Within B2GP-PLYP-D3(BJ)//ωB97X-D3(BJ), the gas-phase reaction e + MoH(CO)₃ → CO⁺ + MoH(CO)₂ + 2e (remark: not checked against measurements) is found to have a thermodynamic energy threshold E_thr at 0 K of 15.57 eV.
hexagonal ScRuSi (at the r2SCAN equilibrium geometry) was studied in GGA-PBEsol, where its average Fermi velocity equals 3.70 ×10⁵ m/s.
L12 ZrIr₃ was studied in GGA-PBEsol (remark: not checked against measurements), where its ballistic conductance per unit area across the (001) plane equals 0.973 ×10¹⁵ S/m², its ballistic conductance per unit area across the (110) plane equals 0.946 ×10¹⁵ S/m², its ballistic conductance per unit area across the (111) plane equals 0.952 ×10¹⁵ S/m² and its orientation-averaged ballistic conductance per unit area equals 0.958 ×10¹⁵ S/m².
One impact of a neutral 25 eV He atom on clean W(100) (incident along the normal, on a line that passes 1.08 Å from W at the top and 1.44 Å from W 1.5 Å below the top, slab at 0 K, at the moment of the greatest force on the projectile) was studied in r2SCAN meta-GGA (remark: not checked against measurements; one trajectory, not a mean), where its relative potential energy (reference: substrate at rest, projectile far from the surface) equals 17.62 eV.
An N atom (in C9H24HfN3; bonded to 2 C and Hf) of the adsorbed product of the step O-H* + Hf(NEtMe)4 → O-Hf(NEtMe)3* + HNEtMe on hydroxylated monoclinic ZrO2(-111), with 4.5 bridging OH per nm² (coverage 0.75 per nm²) was studied in r2SCAN ΔSCF on r2SCAN+rVV10 geometries (remark: its lab check passed, but had no case like this; the product may have lower forms), where its N 1s core-level binding energy (CLBE, from the surface's pre-adsorption vacuum level, aligned to one measured peak) equals 402.07 eV.
Within r2SCAN molecular dynamics, the recoil ejection of Br from the surface of initially bare Si(100), with buckled dimers (p(2×2)), then modified (added HBr: 1.7 per nm²) (kick along the outward normal to the Br atom, which has 1 Br-Si bond to the surface and is outermost, 1.18 nm² cell at 0 K, one trajectory after a recoil of 5.03 eV) is found to have a force on Br at 16.19 fs (positive back toward the surface) of 2.21 eV/Å, a force on Br at 31.59 fs (positive back toward the surface) of 2.18 eV/Å, a force on Br at 51.39 fs (positive back toward the surface) of 1.85 eV/Å, a force on Br at 77.79 fs (positive back toward the surface) of 1.28 eV/Å, a force on Br at 106.39 fs (positive back toward the surface) of 0.57 eV/Å and a force on Br at 141.59 fs (positive back toward the surface) of 0.24 eV/Å.
One triplet O2 molecule in low-k organosilicate glass (SiCOH) with a 1:3 CH3:Si ratio (Si₃₀C₁₀O₅₅H₃₀ supercell) (at the bottleneck of one simulation cell, in a ring of 8 Si and 8 O, centered 1.38 Å from the nearest atom of the unperturbed glass, shortest contact O–H 2.36 Å) was studied in transition-state theory on r2SCAN+rVV10 (remark: not checked against measurements; the glass is a bond-switching model; the search can miss sites where the gas takes an electron or reacts; uncertain by an order of magnitude or more; a real film may be far more permeable), where its base-10 logarithm of the gas permeability of that cell in mol/(m·s·Pa) at 25 °C in the dilute limit equals -22.3, its base-10 logarithm of the gas permeability of that cell in mol/(m·s·Pa) at 200 °C in the dilute limit equals -19.4 and its base-10 logarithm of the gas permeability of that cell in mol/(m·s·Pa) at 400 °C in the dilute limit equals -17.9.
an H-occupied O vacancy in amorphous Ga-Zn oxide with Ga:Zn = 1:2 (H attached to Zn (1.67 Å) and a second Zn (1.68 Å), 2.59 Å from the closest O, charge state q = 0) was studied in r2SCAN meta-GGA (remark: a learned potential made the glass), where its H Bader charge equals -0.41 e.
the gas-phase dissociative electron attachment e⁻ + Al(CH2SiMe3)Cl2 → Al(CH2SiMe3)Cl⁻ + Cl was studied in r2SCAN-D4//ωB97X-D3(BJ) (remark: not checked against measurements), where its thermodynamic energy threshold E_thr at 0 K equals 3.58 eV.
Within LAK on r2SCAN geometries, an In atom (bonded to 5 O; 2.76 Å from the defect) at interstitial H (charge -1; as a hydroxyl; nearest metals Ga at 2.4 Å, In at 2.7 Å, In at 2.8 Å, Ga at 3.1 Å and Zn at 3.4 Å) in amorphous mixed oxide of indium, gallium and zinc in the atomic proportions 1:3:2 (remark: such values missed their lab check, which had only other elements; a learned potential made the glass; metals trap two of the electrons, and in HSE06 such forms are almost never as stable as charge +1; the sign means little, as η is near 1) is found to have a C_Q(¹¹⁵In) of 136 MHz.
Within harmonic transition-state theory on r2SCAN+rVV10//rev-vdW-DF2, the reaction NbH2(Cp)* → NbH(Cp)* + H* on Si-terminated NbSi2(10-12) (remark: the same calculation in rev-vdW-DF2 missed its lab check on barriers) is found to have a log10 of the site-normalized backward rate constant in s⁻¹ at unit coverages, 300 °C of 9.5.
Within LAK on r2SCAN geometries, an In atom (bonded to 6 O; 3.85 Å from the defect) at an O vacancy holding two H (charge +2; as one H on metal and a hydroxyl; the missing O was bonded to 2 In and 1 Ga; nearest metals Ga at 1.8 Å, In at 2.3 Å, In at 2.4 Å, Ga at 3.2 Å and In at 3.4 Å) in InGaZnO₄ (amorphous, low density, 5.24 g/cm³) (remark: such values missed their lab check, which had only other elements; a learned potential made the glass) is found to have a C_Q(¹¹⁵In) of 174 MHz.
Within PBEsol ΔSCF on r2SCAN geometries, vanadium (V, which isn't a vacancy) on Si's site in α-quartz SiO2 in P3221 (charge +1, atom: O with 1 Si at 1.68 Å and 1 V at 1.70 Å, 1.7 Å from the defect) (remark: such values missed their lab check) is found to have an O 1s core-level binding energy shift from the defect-free crystal of 0.94 eV.
Within r2SCAN meta-GGA, interstitial H next to interstitial O in HfZrO4 in Pc (polar orthorhombic phase, Hf and Zr in alternate (001) planes, charge -1, at a 3-fold site of O, C1 symmetry, local vibrational mode: the 2nd highest of 3 found about its light atoms, a bend or wag of H across its bond to O) (remark: further local modes may be missing) is found to have a fraction of the mode's kinetic energy localized on the defect's H atom of 0.94 and a fraction of the mode's kinetic energy localized on the defect's O atom of 0.05.
Within PBE0-D3(BJ)//ωB97X-D3(BJ), the gas-phase reaction Si(CH3)2(N(CH3)2)2 + SiCl(OSiH3)3 → SiCl(CH3)2(N(CH3)2) + Si(OSiH3)3(N(CH3)2) (second reactant: a molecular model of a chloride; surface modeled: silica) (remark: not checked against measurements) is found to have a reaction enthalpy ΔH_r (298 K) of -27.3 kJ mol⁻¹.
a pair of neutral B and Zr atoms in vacuum (b = 0 trajectory on the lowest electronic state found, as a function of relative translational energy) was studied in scalar-relativistic r2SCAN (remark: not checked against measurements; r2SCAN's free Zr atom has a configuration that isn't the lowest in CCSD(T)), where its distance of closest approach at 1 eV equals 1.473 Å, its distance of closest approach at 3 eV equals 1.391 Å, its distance of closest approach at 10 eV equals 1.229 Å, its distance of closest approach at 30 eV equals 1.032 Å and its distance of closest approach at 100 eV equals 0.797 Å.
Within RPBE, tetragonal WSi₂ in I4/mmm (C11b-type structure, uniaxially strained normal to (001), without Poisson contraction) is found to have a Cauchy stress at 1.2% tensile strain of 5.87 GPa, a Cauchy stress at 3% tensile strain of 13.4 GPa, a Cauchy stress at 6% tensile strain of 22.9 GPa and a Cauchy stress at 9% tensile strain of 29.5 GPa.
Within r2SCAN+rVV10, the reaction Si-C + NH3 → Si-NH2 + H-C of one molecule with one Si-C bond in Si₄₀C₄₄H₆₀ model of a-SiC:H at 42 at% H (at one 1.9 Å bond picked as typical, with the attacked Si bonded to 4 C, and the leaving C to 2 H and 2 Si at angles of 106°, 108° and 109° to the bond, with the molecule beside it, before it reacts) (remark: the glass is a bond-switching model) is found to have an interatomic distance from the attacked Si center to the leaving-group C of 1.90 Å, a Si–N distance (attacked atom to the molecule's N) of 5.65 Å, a d(N_molecule–H_transferred) of 1.02 Å and a C(leaving)–H(transferred) distance of 6.37 Å.
Within RPBE//r2SCAN+rVV10, initially bare TiN(100), after adsorbing 11.2 O per nm² (0.71 nm² cell) (remark: a rebuilt layer, which a real surface needn't reach; the slab may be too thin) is found to have a work function (WF) of 5.29 eV and a work function change relative to the unmodified surface of 2.66 eV.
Within GGA-PBEsol, monoclinic ZrO₂, space group P21/c, doped with beryllium (3.12% of cation sites) and containing 1.56% compensating oxygen vacancies (in-plane lattice fixed to the polar phase's (001) plane at 0% biaxial strain, most stable orientation of this phase, one Zr₃₁BeO₆₃ special quasirandom structure) (remark: not checked against measurements) is found to have a mean static dielectric constant at fixed strain of 20.4, a clamped out-of-plane static dielectric constant with the long axis normal to the film and the 2-fold axis in-plane of 16.9, a mean optical dielectric constant of 5.23, an ε_min^S (static, smallest principal value) of 16.7, an intermediate principal static dielectric constant at constant strain of 22.1 and a highest principal static relative permittivity at constant strain of 22.4.
gaseous SiHFBr2 (name: dibromofluorosilane) was studied in ωB97M-V//ωB97X-D3(BJ), where its proportion of Br 4p character in the extra electron's orbital in the optimised anion structure equals 36 %, its proportion of Si 3p character in the extra electron's orbital in the optimised anion structure equals 30 %, its proportion of Si 3s character in the extra electron's orbital in the optimised anion structure equals 23 %, its proportion of the additional electron's orbital in the relaxed negative ion not described by the free atoms' occupied shells equals 4 % and its root-mean-square (RMS) radius of the orbital occupied by the extra electron in the geometry-optimized anion equals 2.2 Å.
Within PBEsol on r2SCAN geometries, Al on Zr's site (3.1 Å into the orthorhombic Hf0.5Zr0.5O2 from the electrode's outer plane that the polarization points towards; nearest its centre are Al at 0.0 Å, O at 1.8 Å and O at 1.8 Å) in a stack of o-phase Hf₀.₅Zr₀.₅O₂ with W(001) top and bottom electrodes and 6.0 added O per nm² (remark: atoms' shifts narrowly missed their lab check; one small model of the interface; the stack has a lower, rebuilt form) is found to have a defect-induced initial-state Zr 3d binding-energy shift for one atom 3.5 Å from the defect center (higher-valued of 2 site types at that distance) of 0.23 eV, a Zr 3d ΔBE due to the defect (initial state, single atom, r = 3.6 Å from the defect centre) of 0.14 eV and a Hf 4f ΔBE due to the defect (initial state, single atom, r = 3.6 Å from the defect centre) of 0.12 eV.
Within PBEsol on HSE06 geometries, a strontium vacancy (V_Sr) in tetragonal SrTiO₃ (q = -1, S = 1/2, approximately C1 symmetry) (remark: this charge is never the stable one; some of the distortion may be the host's own) is found to have a total spin population on the O atoms of 1.09 electrons, a total spin population on the Sr atoms of -0.01 electrons and a total spin population on the Ti atoms of -0.08 electrons.
gaseous Au(CNMe)⁻ (singlet, in loosely held pieces, anion of: (methyl isocyanide)gold) was studied in ωB97X-D3(BJ), where its ZPE equals 1.245 eV, its lowest vibrational frequency in the harmonic approximation equals 46 cm^-1 and its max. harmonic vib. freq. equals 3202 cm^-1.
Within HSE06+rVV10 on r2SCAN+rVV10 geometries, single Ru atom on freestanding 1T-PtS₂ monolayer with two S vacancies at nearest sites on opposite faces (adsorption configuration, supercell of 46 atoms excluding the adatom) is found to have a top filled electronic level, measured from the vacuum level on the side where the atom sits of -6.13 eV and a lowest unoccupied level relative to vacuum on the atom side of -4.69 eV.
Si–O bond scission in aqueous SiF₃-OSiH₃, a molecular model of SiO₂, by H2O with the aid of NH₃ (microsolvated by 3 extra waters, 1 mol/L etchant, associative route) was studied in ωB97M-V/SMD//B3LYP-D4 (remark: this method missed its lab check; no saddle was found, so a constrained structure stands in for it; in ωB97M-V/SMD it lies below a neighboring minimum, so is no barrier from that side), where its Gibbs free energy of the first transition state (Si-O bond formation) relative to the separated reactants at 25 °C equals 28.9 kJ mol⁻¹.
Within r2SCAN+rVV10, an α-In₂Se₃ homobilayer (both tetrahedrally coordinated sides at the interface) switching from AcBbA BcCaB to AcBbA CaAbC by interlayer sliding (with -1% biaxial strain applied, stacking notation starts at the bottom, capitals mark anions) (remark: not checked against measurements; a layer's own planes slip at some shifts, so it may keep its form only by symmetry; a change to the β form may be easier than sliding) is found to have an energy barrier for interlayer sliding of 18.54 meV per unit cell and a sliding barrier per area ΔE/A of 1.347 meV Å⁻².
gaseous RhCp(CO)(PF3) (name: carbonyl(cyclopentadienyl)(trifluorophosphine)rhodium) was studied in ωB97M-V//ωB97X-D3(BJ) (remark: not checked against measurements), where its IP_vert equals 7.78 eV, its adiabatic ionisation potential (AIP) equals 7.34 eV, its EA_ad equals 0.71 eV and its vertical photodetachment energy of the anion equals 1.60 eV.
tetragonal Hf₀.₂₅Zr₀.₇₅O₂ (P42/nmc) whose O sites are 6.25% vacant, uncompensated (zero pressure, one Zr₂₄Hf₈O₆₀ SQS) was studied in HSE06 hybrid DFT (remark: the same calculation in r2SCAN+rVV10 missed its lab check), where its mean static dielectric constant at fixed strain equals 52.7, its ε_min^S (static, smallest principal value) equals 19.4, its intermediate principal static dielectric constant at constant strain equals 66.1 and its highest principal static relative permittivity at constant strain equals 72.6.
A suspended 1.07 nm diameter [100]-oriented nanowire of cubic Au in Fm-3m (21-atom repeat unit) was studied in PBEsol + non-self-consistent spin-orbit coupling on rescaled r2SCAN geometries, where its Fermi-level DOS per atom equals 0.406 states/(eV atom).
extra O atom at an interstitial site near the amorphous HfO₂/amorphous InGaZnO₄ interface (0.5 Å into the amorphous HfO2 from interface 1, bonded to 1 O + 1 Zn at charge +2, bonded to 1 Hf + 1 In + 1 Zn at charge -2) was studied in HSE06 hybrid DFT (remark: one site in one model; a metastable level; includes a wider rearrangement of the stack; the defect moves or rebonds away from this site; not converged with the cell's size; its depth differs with its charge; this method missed its lab check), where its thermodynamic transition level ε(-1/-2) relative to the valence band maximum of amorphous InGaZnO₄ equals 1.27 eV, its thermodynamic transition level (-1/-2), energy below the conduction band minimum of amorphous InGaZnO₄ equals 1.35 eV, its thermodynamic transition level ε(-1/-2) relative to the valence band maximum of amorphous HfO₂ equals 1.00 eV and its thermodynamic transition level (-1/-2), energy below the conduction band minimum of amorphous HfO₂ equals 4.56 eV.
Within HSE06 (partly with r2SCAN force constants) + T-matrix and Boltzmann transport, an antimony atom occupying an indium lattice site (Sb_In) in zinc-blende InAs in F-43m (defect charge +2, concentration 1e20 cm⁻³, carrier-phonon scattering not included) (remark: the same calculation in r2SCAN missed its lab check on dopants that give free carriers; the defect's scattering is probably a little low) is found to have a mean defect-induced phonon scattering rate at 0.5 THz of 0.012 ns⁻¹, a mean defect-induced phonon scattering rate at 1 THz of 0.31 ns⁻¹, a mean defect-induced phonon scattering rate at 1.5 THz of 20 ns⁻¹ and a mean defect-induced phonon scattering rate at 2 THz of 37 ns⁻¹.